Computed values

a-HfO$_2$ (6.7 OH/nm²), reaction O-H* + Hf(NMe2)4 → O-Hf(NMe2)3* + HNMe2 (Hf(NMe2)4 = tetrakis(dimethylamido)hafnium) at a full inhibitor layer of 1,3-dimethylimidazol-2-ylidene (bound by IMe + H* → C5H9N2*; 0.8 per nm²), 1.19 nm² cell; r2SCAN+rVV10 (remark: not checked against measurements; crowded by its periodic images; one patch of a glass that a learned potential made); transition-state energy relative to the adsorbed state: 0.12 eV
InGaZnO$_4$ (amorphous, quench rate = 270 K/ps), Zn atom (bonded to 4 O; 2.56 Å from the defect) at interstitial H (charge -1; as H on metal; nearest metals Ga at 1.7 Å, Zn at 1.8 Å, Zn at 2.6 Å, In at 3.0 Å and Ga at 3.1 Å); r²SCAN (remark: such values missed their lab check; a learned potential made the glass; usually not the lowest form at this charge); nuclear quadrupole coupling constant C_Q of ⁶⁷Zn: 15.6 MHz; quadrupolar asymmetry parameter η$_Q$: 0.63
amorphous indium gallium zinc oxide with an atomic ratio of In:Ga:Zn = 3:1:2, In atom (bonded to 5 O; 3.97 Å from the defect) at an O vacancy holding two H (charge +2; as one H on metal and a hydroxyl; the missing O was bonded to 2 In, 1 Ga and 1 Zn; nearest metals In at 2.0 Å, In at 2.2 Å, Ga at 2.2 Å, Zn at 2.9 Å and Ga at 3.4 Å); r²SCAN (remark: not checked against measurements; a learned potential made the glass; without the cell's charged background, about 0.2 eV higher per unit of positive charge; with the core hole its sign may differ); initial-state In 1s core-level binding energy shift relative to the In average in the defect-free film: 0.06 eV; initial-state chemical shift of the In 1s XPS binding energy from the same atom's defect-free value: 0.15 eV
gas-phase oxidative addition Ir(C2H4)Cp + SiH2Cl2 → IrH(SiHCl2)(C2H4)Cp; ωB97M-V//ωB97X-D3(BJ) (remark: this method missed its lab check on transition metals' reaction enthalpies); ΔH$_{rxn}$ at 298 K: -274.0 kJ mol⁻¹; free enthalpy of reaction Δ$_r$G at 100 °C and 1 bar: -205.6 kJ mol⁻¹; free enthalpy of reaction Δ$_r$G at 200 °C and 1 bar: -186.6 kJ mol⁻¹; free enthalpy of reaction Δ$_r$G at 300 °C and 1 bar: -167.7 kJ mol⁻¹; free enthalpy of reaction Δ$_r$G at 400 °C and 1 bar: -148.9 kJ mol⁻¹
HfN (Fm$\bar{3}$m), substitutional Li impurity at the Hf site; PBEsol on r2SCAN geometries (remark: not checked against measurements); heat of solution of lithium (references: bulk Li and bulk Hf): 0.71 eV
He–Ne pair (neutral atoms, isolated), lowest electronic state found, relative to the separate atoms; scalar-relativistic PBE0 (remark: the same calculation in r2SCAN missed its lab check on noble gases' repulsion below 80 eV); two-body interaction energy at 1.2 Å separation: 4.434 eV; two-body interaction energy at 1.3 Å separation: 2.891 eV; two-body interaction energy at 1.4 Å separation: 1.876 eV; two-body interaction energy at 1.5 Å separation: 1.211 eV; two-body interaction energy at 1.6 Å separation: 0.778 eV; two-body interaction energy at 1.8 Å separation: 0.314 eV
polar orthorhombic (Pca2_1) HfO$_2$, Mo on 6.25% of cation sites, compensating cation vacancies on 3.12% of cation sites, stress-free, one quasi-random Hf29Mo2O64 cell; HSE06; ⟨ε^S⟩, static relative permittivity: 24.1; static dielectric constant for E ∥ a (long axis), clamped cell: 20.4; static dielectric constant along b at fixed strain: 24.3; κ along the polar axis c (static, fixed strain): 27.5
CH$_2$CNCH$_2$* → CH$_2$CN* + CH$_2$* on Cu(111); optB88-vdW//rev-vdW-DF2 (remark: the same calculation in rev-vdW-DF2 missed its lab check); activation energy (E$_a$) relative to the adsorbed reactant state: 1.38 eV